Calculated properties

an isolated system of one neutral rhodium atom and one neutral rhenium atom (lowest state found, E(AB) − E(A) − E(B)) was studied in scalar-relativistic Hartree-Fock (remark: not checked against measurements; lacks spin-orbit coupling, which matters here), where its interaction energy (1.1 Å apart) equals 144.3 eV, its interaction energy (1.2 Å apart) equals 88.99 eV, its interaction energy (1.3 Å apart) equals 54.99 eV, its interaction energy (1.4 Å apart) equals 34.15 eV, its interaction energy (1.5 Å apart) equals 21.63 eV and its interaction energy (1.6 Å apart) equals 14.28 eV.
an isolated system of one neutral hydrogen atom and one neutral oxygen atom (lowest state found, E(AB) − E(A) − E(B)) was studied in scalar-relativistic MP2 (remark: not checked against measurements), where its interaction energy (0.6 Å apart) equals 4.704 eV, its interaction energy (0.7 Å apart) equals -0.936 eV and its interaction energy (0.8 Å apart) equals -3.469 eV.
Within scalar-relativistic r2SCAN, an isolated system of one neutral lanthanum atom and one neutral mercury atom (lowest state found, E(AB) − E(A) − E(B)) (remark: not checked against measurements; r2SCAN's free La atom has a configuration that isn't the lowest in CCSD(T)) is found to have an interaction energy (1.2 Å apart) of 147.0 eV, an interaction energy (1.3 Å apart) of 96.90 eV, an interaction energy (1.4 Å apart) of 64.95 eV, an interaction energy (1.5 Å apart) of 44.13 eV, an interaction energy (1.6 Å apart) of 30.30 eV and an interaction energy (1.8 Å apart) of 14.37 eV.
an isolated system of one neutral magnesium atom and one neutral calcium atom (lowest state found, E(AB) − E(A) − E(B)) was studied in scalar-relativistic CCSD(T) (remark: not checked against measurements; less sure, as one determinant describes the pair poorly), where its interaction energy (2.8 Å apart) equals 0.797 eV and its interaction energy (3 Å apart) equals 0.432 eV.